At the r2SCAN meta-GGA level, monoclinic BaPd3Bi2 (space group C2/m, no. 12) shows an electronic density of states N(EF) with SO coupling of 0.50 per eV per atom.
At the r2SCAN meta-GGA level, tetragonal V15WFe4 (space group P4/mmm, no. 123) shows a W local moment of 0.09 μ_B.
According to r²SCAN+rVV10, tetragonal CdBi2 (space group I4_122, no. 98) (remark: metallic, and in good metals electrons carry most of the heat) has a bulk/shear modulus ratio of 3.93, a compressional wave velocity of 2.24 km/s, a shear sound velocity of 0.98 km/s, an average sound velocity of 1.10 km/s, a Debye temperature (ΘD) of 101 K and a glass limit of κ_lat of 0.22 W/m·K.
According to r2SCAN meta-GGA, monoclinic Na2Li3IrO6 (space group C2/m, no. 12) has a magnetic moment per atom of 0.17 μB/atom.
According to r2SCAN meta-GGA, cubic La3Co4Sn4 (space group I-43m, no. 217) has a number of electrons in occupied 5d states per La atom of 2.3, a barycentre of the filled part of the La 5d band referenced to the Fermi energy of -2.42 eV, a number of electrons in occupied 4f states per La atom of 0.2, a barycentre of the filled part of the La 4f band referenced to the Fermi energy of -1.46 eV, a number of electrons in occupied 3d states per Co atom of 7.8 and a barycentre of the filled part of the Co 3d band referenced to the Fermi energy of -2.19 eV.
At the r2SCAN meta-GGA level, hexagonal Mg4AlB10 (space group P6/mmm, no. 191) shows a modulus of rigidity (G) of 131 GPa, a Young modulus of 310 GPa, a Poisson's ratio ν of 0.18, a calculated density of 2.77 g/cm3, a modulus of hydrostatic compression of 158 GPa and a universal anisotropy index A^U of 1.8.
At the r2SCAN meta-GGA level, monoclinic Y2PdCu2 (space group C2/m, no. 12) shows a ρλ product along the least favorable axis of 19.0 ×10⁻¹⁶ Ω m².
According to r2SCAN meta-GGA, tetragonal Zr3Al2 (space group P4/mbm, no. 127) has a NN Al–Al separation of 2.61 Å and a minimum zirconium–aluminum bond distance d_min of 2.81 Å.
At the r2SCAN meta-GGA level, Nb5W2Mo5 (space group C2/m) shows an interband ε2 at 3 eV of 20 and an interband ε2 at 5 eV of 22.
According to r2SCAN meta-GGA, TaNi2Ir (space group Amm2) has an unscreened free-electron (Drude) plasma energy of 2.19 eV, a smallest principal value of unscreened ħω_p of 1.72 eV, a first (lowest) plasmon energy of 15.36 eV, a solar absorptance of an opaque sample of 41 %, a visible light transmittance of a 10 nm film of 13 % and a hyperbolic window width of 0.00 eV.
According to r²SCAN+SOC, tetragonal ordered Mg0.5Cd0.5Se (space group I-42d, no. 122) has a VB split-off energy of 0.36 eV, a VB spin splitting of 0.00 meV, a linear-in-k valence-band spin-splitting parameter of 0.05 eV Å and a conduction band spin-splitting energy of 0.00 meV.
According to r2SCAN meta-GGA, BaSr5O6 (space group C2/m) has a band-gap shift per unit pressure of -16.2 meV/GPa, a theoretical bandgap volume deformation potential αV of 1.45 eV, a theoretical dE_g^dir/d ln V of 1.48 eV and a modulus of hydrostatic compression of 89.5 GPa.
At the r2SCAN meta-GGA level, orthorhombic La2NiZn5 (space group Cmcm, no. 63) shows a minimum nickel–zinc bond distance d_min of 2.47 Å, a NN Zn–Zn separation of 2.49 Å, a minimum lanthanum–nickel bond distance d_min of 3.04 Å and a minimum lanthanum–zinc bond distance d_min of 3.09 Å.
According to r²SCAN+SOC, monoclinic C4H5N3O2 (space group P2_1/c, no. 14) has a VB spin splitting of 0.00 meV, a linear-in-k valence-band spin-splitting parameter of 0.00 eV Å, a conduction band spin-splitting energy of 0.00 meV and a SOC-induced spin-splitting parameter α (conduction band) of 0.00 eV Å.
According to r²SCAN+rVV10, C13H7ClN2O2 (space group P-1) has a number of electrons in occupied 2p states per N atom of 3.6, a centre of gravity of the occupied N 2p states with respect to the top of the valence band of -4.64 eV, a number of electrons in occupied 3p states per Cl atom of 5.1 and a centre of gravity of the occupied Cl 3p states with respect to the top of the valence band of -3.16 eV.
At the r2SCAN meta-GGA level, cubic Ni5S8 (space group F-43m, no. 216) shows a reflectivity (450 nm) of 49 %, a reflectivity (550 nm) of 46 %, a reflectivity (633 nm) of 53 % and a reflectivity (650 nm) of 54 %.